Computed values

Formula; Space group; System; Method; Remark; Calculated energy gap [eV]; experimental value
CuNiO2; R-3m; on the lattice of CuFeO2; r²SCAN; doubtful: a control may not isolate what it is meant to, or may not be quite as described; 0.00; CuNiO2 (phase not stated): band gap = 2.4 eV (sol-gel film on p-Si)
Rh2Cu7; Fmmm; on the lattice of Rh2Pt7; HISS; -; 0.00; -
Ca4ZnO5; I4; +1% biaxial strain in the (001) plane; GGA-PBEsol; -; 3.13; -
TaTi3C2N2; R-3m, #166; +2.25% isotropic strain within the (10-10) plane; PBEsol+DMFT; -; 0.00; -
In2Al5Sb6As; R3m; -1.5% biaxial strain in the (0001) plane; PBEsol0; -; 1.32; -
AlIn2Se3; P1; +1.2% uniaxial strain along [010]; HSE06+D3; -; 1.72; -
Al2Co5Zr; R-3m, #166; at the lattice parameters of VCo5Al2; HISS; doubtful: the cell isn't fully relaxed; 0.00; -
36H-silicon carbide; -; shear strain of +4.5% between the [0001] and [11-20] directions; DD-RSH-CAM; -; 2.61; unstrained SiC (6H, P63mc): band gap = 2.9 eV (300 K, indirect)
Ba2SbAsO6; Cm; -; HSE; -; 1.40; -
Sn3Ge; I-42d, #122; at the lattice parameters of InSn3; GGA-PBEsol; -; 0.00; -
BaSn2Te3; P-3m1; P-3m1 order with 17% unlike pairs; vdW-DF3-opt1; -; 0.48; -
MgMoF6; P-31c; +0.8% biaxial strain in the (0001) plane; GGA-PBEsol; -; 0.00; -